According to GGA-PBEsol, Ga4Al3P6As (R3m, No. 160) (on the lattice of In4Al3P6As) has an electron effective mass of 0.07 m_0.
At the GGA-PBEsol level, Na2AuGaF6 (C2/m, No. 12) (+1% biaxial strain in the (100) plane, other dimensions held) shows an electron effective mass of 0.83 m_0.
At the GGA-PBEsol level, Cs2Rb2TeSe (Aem2, No. 39) (remark: doubtful: it relaxed to a cell whose proportions differ from the given one's by over 8%) shows an electron effective mass of 0.31 m_0.
According to PBEsol+D3(BJ), LaSO (Cmce, No. 64) (-3.6% biaxial strain in the (010) plane, other dimensions held) has an electron effective mass of 0.61 m_0.